Task: estimate the ωB97M-V//ωB97X-D3(BJ) result for gaseous GaMe(SH) (name: methyl(sulfanyl)gallium).
Answer: E(cation, optimized) − E(cation, neutral geometry) -1.07 eV and energy change on structural relaxation of the anion after vertical electron attachment -0.47 eV

Task: estimate the ωB97M-V//ωB97X-D3(BJ) result for gaseous RuCpEt(CO) (name: carbonyl(cyclopentadienyl)(ethyl)ruthenium).
Answer: E(cation, optimized) − E(cation, neutral geometry) -0.55 eV

Q: What does ωB97M-V//ωB97X-D3(BJ) give for gaseous IrOBr4 (name: tetrabromooxoiridium) (remark: spin-contaminated; lacks the spin-orbit correction)?
A: The positive-ion energy change on relaxing from the neutral's geometry (ion undergoes rearrangement) is -0.76 eV.

Task: estimate the ωB97M-V//ωB97X-D3(BJ) result for gaseous phenol.
Answer: E(cation, optimized) − E(cation, neutral geometry) -0.22 eV

Task: estimate the ωB97M-V//ωB97X-D3(BJ) result for gaseous TaCl5(PH3) (name: pentachloro(phosphine)tantalum) (remark: DFT may falsely share the charge between the ion's pieces).
Answer: energy change of the cation on relaxation from the neutral geometry (cation consists of weakly bound fragments) -1.10 eV

Task: estimate the ωB97M-V//ωB97X-D3(BJ) result for gaseous Rh(CNMe) (name: (methyl isocyanide)rhodium).
Answer: E(cation, optimized) − E(cation, neutral geometry) -0.16 eV and energy change on structural relaxation of the anion after vertical electron attachment -0.43 eV

Q: What does ωB97M-V//ωB97X-D3(BJ) give for gaseous ZnCl(OEt) (name: chloro(ethoxo)zinc)?
A: The E(cation, optimized) − E(cation, neutral geometry) is -0.29 eV.

Q: What does ωB97M-V//ωB97X-D3(BJ) give for gaseous NbF4(NHMe) (name: tetrafluoro(methylamido)niobium) (remark: the ion is at best metastable)?
A: The E(cation, optimized) − E(cation, neutral geometry) is -1.07 eV.

Q: What does ωB97M-V//ωB97X-D3(BJ) give for gaseous AsH2(SiH3) (name: (silyl)arsine)?
A: The E(cation, optimized) − E(cation, neutral geometry) is -0.82 eV.

Q: What does ωB97M-V//ωB97X-D3(BJ) give for gaseous SiEt2Cl2 (name: dichlorodiethylsilane)?
A: The E(cation, optimized) − E(cation, neutral geometry) is -0.66 eV.

Task: estimate the ωB97M-V//ωB97X-D3(BJ) result for gaseous NiO2 (name: nickel dioxide) (remark: a ground state's spin is unsure; spin-contaminated).
Answer: E(cation, optimized) − E(cation, neutral geometry) -0.30 eV

Task: estimate the ωB97M-V//ωB97X-D3(BJ) result for gaseous NiHBr (name: bromohydridonickel).
Answer: positive-ion energy change on relaxing from the neutral's geometry (ion undergoes rearrangement) -2.30 eV and energy change on structural relaxation of the anion after vertical electron attachment -0.24 eV

Task: estimate the ωB97M-V//ωB97X-D3(BJ) result for gaseous MnMe(CO)4 (name: tetracarbonyl(methyl)manganese) (remark: a ground state's spin is unsure).
Answer: E(cation, optimized) − E(cation, neutral geometry) -0.69 eV

Task: estimate the ωB97M-V//ωB97X-D3(BJ) result for gaseous SFBr (name: bromofluorosulfur).
Answer: E(cation, optimized) − E(cation, neutral geometry) -0.18 eV and energy change on structural relaxation of the anion after vertical electron attachment -1.61 eV

Task: estimate the ωB97M-V//ωB97X-D3(BJ) result for gaseous Al(tBu)3 (name: tris(tert-butyl)aluminium).
Answer: E(cation, optimized) − E(cation, neutral geometry) -0.73 eV

Q: What does ωB97M-V//ωB97X-D3(BJ) give for gaseous BH2(NH2) (name: aminoborane)?
A: The E(cation, optimized) − E(cation, neutral geometry) is -0.79 eV.